compound, case, functional, remark, result
Ru(0001) (clean surface), "tris(acetylacetonato)iridium adsorbed on a full inhibitor layer of (dimethylamino)trimethylsilane (bound by SiMe3(NMe2) → SiC5H14N* + ½ H2; 1.9 per nm²), less one molecule per cell,, supercell area 1.57 nm², p_gas = 10 Pa", transition-state theory on optB88-vdW//r2SCAN+rVV10, not checked against measurements; with estimated vibrations, "log₁₀ of the equilibrium fractional surface coverage of the undissociated molecule at 250 °C, reactions excluded -6.9"
clean TiN (100) facet, "Mo(CO)6 adsorbed on a full inhibitor layer of pivalic acid (bound by tBuCOOH → C5H9O2* + ½ H2; 3.9 per nm²), less one molecule per cell,, 1.78 nm² periodic slab model", r2SCAN+rVV10, its electronic state is in doubt, d_min(O_molecule–H_inhibitor) 2.48 Å; precursor Mo height above the top non-hydrogen atom of the undisturbed layer 2.7 Å; net Bader charge of the adsorbed molecule -0.04 e
amorphous HfO2 with 6.7 OH per nm², "reaction [C6H6N]* + InMe3 → Me* + [C6H6N]InMe2 (InMe3 = trimethylindium) at a full inhibitor layer of aniline (bound by aniline + OH* → C6H6N* + H2O; 4.2 per nm²), less one molecule per cell,, 1.19 nm² cell", ωB97M-V//r2SCAN+rVV10, "not checked against measurements; from a constrained structure, not a true saddle; one patch of a glass that a learned potential made; the products lie above the transition state", ETS − E(separated reactants) 0.04 eV
amorphous SiO2 with 4.1 OH/nm², "reaction [C2H3O2]* + MoCp2H2 → H* + [C2H3O2]MoH(C5H5)2 (MoCp2H2 = bis(cyclopentadienyl)dihydridomolybdenum) at a full inhibitor layer of acetic acid (bound by AcOH + OH* → C2H3O2* + H2O; 3.4 per nm²), less one molecule per cell,, 1.45 nm² periodic slab model", HSE06-D3(BJ)//r2SCAN+rVV10, not checked against measurements; a structure isn't fully relaxed; one patch of a glass that a learned potential made; the slab has a lower form, adsorbed-product state energy with respect to the isolated reactants 0.28 eV
Cu(111) (clean surface), "isopropoxodimethylaluminium adsorbed on a full inhibitor layer of acetylacetone (enol) (bound by Hacac → C5H7O2* + ½ H2; 2.7 per nm²), supercell area 1.48 nm², p_gas = 10 Pa", transition-state theory on rev-vdW-DF2//r2SCAN+rVV10, "not checked against measurements; the inhibitors move aside, over an unknown barrier; with estimated vibrations", "log₁₀ of the equilibrium fractional surface coverage of the undissociated molecule at 250 °C, reactions excluded -3.7"
W(110) (clean surface), "reaction C6H5S* + H2 → PhSH + H* at a full inhibitor layer of benzenethiol (bound by PhSH → C6H5S* + ½ H2; 2.0 per nm²), 1.48 nm² periodic slab model", optB88-vdW//r2SCAN+rVV10, r2SCAN+rVV10 missed its lab check on layers' densities and losses, adsorbed-product state energy with respect to the isolated reactants 1.08 eV; net reaction energy with reactants and products at infinite separation 3.34 eV; energy of desorption of the volatile product 2.26 eV